DFT results

As measured, unstrained MgSe (zinc blende, F-43m) has a band gap of 4.05 eV (300 K). At the DFT-PBEsol level, rock-salt MgSe (space group Fm-3m) (-2.25% uniaxial strain along [111]) shows a calculated smallest direct gap of 2.399 eV.
At the r2SCAN+D4 level, Ga<sub>7</sub>P<sub>5</sub>Sb<sub>2</sub> (space group R3m) shows a calculated smallest direct gap of 0.172 eV.
According to DFT-PBEsol, YSbO<sub>2</sub>S (space group P3m1) has a calculated smallest direct gap of 2.439 eV.
According to DFT-HSE06, Zn<sub>4</sub>Cd<sub>4</sub>S<sub>5</sub>Se<sub>3</sub> (space group R3m) (on the lattice of Mg4Zn4S5Se3) has a calculated smallest direct gap of 1.844 eV.
According to BEEF-vdW, SnGe<sub>5</sub>N<sub>8</sub> (space group F-43m) (+1.6% biaxial strain in the (001) plane, other dimensions held) has a calculated smallest direct gap of 0.955 eV.
Experimentally, unstrained Sb2Se3 (orthorhombic, Pnma) has a smallest direct gap of 1.17 eV (298 K). According to GW (G0W0 from HSE06), orthorhombic diantimony triselenide (-2% biaxial strain in the (010) plane) has a calculated smallest direct gap of 1.421 eV.
According to DFT-PBEsol, Sn<sub>2</sub>Mg<sub>2</sub>P<sub>3</sub>As (space group C2) has a calculated smallest direct gap of 1.045 eV.
At the DFT-PBEsol level, ZrAg<sub>2</sub>CdS<sub>4</sub> (space group I-4) shows a calculated smallest direct gap of 1.817 eV.
At the r2SCAN+rVV10 level, AlSiS (space group R-3m) (at 2 GPa) shows a calculated smallest direct gap of 2.025 eV.
At the DD-r2SCANH level, In<sub>2</sub>AlRbCl<sub>6</sub> (space group R3) shows a calculated smallest direct gap of 5.561 eV.
According to DFT (LDA), GaCd<sub>2</sub>AgTe<sub>4</sub> (space group I-42m) (+1% biaxial strain in the (001) plane, other dimensions held) has a calculated smallest direct gap of 0.220 eV.
At the DFT-r2SCAN level, KCuCl2 (space group R-3m) shows a calculated smallest direct gap of 3.550 eV.